1. amorphous HfO₂ surface with an OH density of 6.7 nm⁻², reaction O-H* + HfCpCl3 → O-Hf(C5H5)Cl2* + HCl (HfCpCl3 = trichloro(cyclopentadienyl)hafnium) at a full inhibitor layer of acetic acid (bound by AcOH + OH* → C2H3O2* + H2O; 6.7 per nm²), less one molecule per cell,, surface cell area 1.19 nm²: rev-vdW-DF2//r2SCAN+rVV10 (remark: not checked against measurements; a surface atom is drawn up, over an unknown barrier; from a constrained structure, not a true saddle; one patch of a glass that a learned potential made) energy of the transition state with respect to the separated reactants 1.36 eV, reaction barrier from the adsorbed state 2.31 eV, ETS(inhibited) − ETS(uninhibited), each at its best site 2.31 eV